vanadium niobium aluminum nitride V3NbAl2N2 in P3m1, +3% biaxial strain in the (11-20) plane / DFT-r2SCAN / lattice parameter along the a axis 2.937 Å / c 13.89 Å / density ρ 5.378 g cm⁻³ / mean nearest-neighbour distance 2.229 Å / minimum first-shell coordination distance d_min of V 2.004 Å / maximum distance from V to its first-shell neighbors 2.048 Å
InSeCl7 in P1, at 3 GPa / HSE06+D3 / lattice parameter along the a axis 6.166 Å / unit cell dimension b 7.982 Å / c 9.493 Å / density ρ 3.250 g cm⁻³ / mean nearest-neighbour distance 2.253 Å / minimum first-shell coordination distance d_min of In 2.299 Å